r²SCAN+rVV10 with HSE06 band edges gives the YTaO4(−111)/Zn(0001) interface an electron barrier of 1.59 eV. r²SCAN+rVV10 with HSE06 band edges predicts that NbB2(10-11)/ZnGeO3(0001) (remark: this method failed a lab check: a barrier's change between two metals on one substrate) has an electron barrier of 1.12 eV and a hole barrier of 3.34 eV. r²SCAN with HSE06 band edges predicts that a TiRu/ZnTe(110) Schottky junction (remark: this method failed its lab check) has an electron barrier of 0.78 eV and a hole barrier of 1.18 eV. r²SCAN with HSE06 band edges gives a Sc5Si3/AlP(110) Schottky junction (remark: this method failed its lab check) an electron barrier of 0.24 eV and a hole barrier of 2.02 eV. r²SCAN with HSE06 band edges predicts that an ErPt3/β-Ga2O3(001) Schottky junction (remark: this method failed its lab check; 4f levels left out) has an electron barrier of 0.08 eV and a hole barrier of 4.11 eV. r²SCAN with HSE06 band edges gives an α-FeSi2/AlGaAs2(110) Schottky junction (remark: this method failed a lab check: a barrier's change between two contacts on one III–V crystal; this method failed a lab check: a barrier's change between two nitrides or other such compounds on Si or Ge) an electron barrier of 0.80 eV and a hole barrier of 0.94 eV. r²SCAN+rVV10 with HSE06 band edges predicts that P4/mbm V3B2(201) on Pca21 Bi2MoO6(100) (remark: this method failed a lab check: a barrier's change between two metals on one substrate) has an electron barrier of 0.17 eV and a hole barrier of 2.88 eV. r²SCAN with HSE06 band edges predicts that a ScP/α-Ga2O3(0001) Schottky junction (remark: this method failed its lab check) has an electron barrier of 0.13 eV and a hole barrier of 4.49 eV. r²SCAN with HSE06 band edges predicts that a NbGe2/InAlAs2(110) Schottky junction (remark: this method failed a lab check: a barrier's change between two contacts on one III–V crystal; this method failed a lab check: a barrier's change between two nitrides or other such compounds on Si or Ge) has an electron barrier of 0.48 eV and a hole barrier of 0.88 eV. r²SCAN with HSE06 band edges gives a Sn/6H-SiC(000-1) Schottky junction (remark: this method failed its lab check) an electron barrier of 1.74 eV and a hole barrier of 1.17 eV. r²SCAN+rVV10 with HSE06 band edges gives monolayer WSSe (Se side down) on Cu(100) (remark: this method failed a lab check: a barrier's change between two contacts, against spectra) an electron barrier of 0.849 eV and a hole barrier of 1.081 eV. r²SCAN+rVV10 with HSE06 band edges predicts that ScB12(100)/Ba4As2O(001) (remark: this method failed a lab check: a barrier's change between two metals on one substrate) has an electron barrier of 0.62 eV and a hole barrier of 0.52 eV.